Simulation summary

- hexagonal La2O3, Si dopant on a La site adjacent to a H interstitial, charge 0, Cs symmetry, local vibrational mode: the 2nd highest of 7: HSE06 at r²SCAN's lattice harmonic mode frequency ω (70-site supercell, Brillouin zone sampled at one point) 899 1/cm
- Ru [Fm-3m], uniaxial tension along [100] superimposed on a constant hydrostatic pressure of 8 GPa, other stress components relaxed, stress and strain relative to the hydrostatic state: DFT-r2SCAN (remark: past the first instability in r2SCAN) transverse strain along [010] at 25% tensile strain -5.6 %, transverse strain along [010] at 27.5% tensile strain -6.0 %, transverse strain along [010] at 30% tensile strain -6.5 %, transverse strain along [010] at 32.5% tensile strain -6.9 %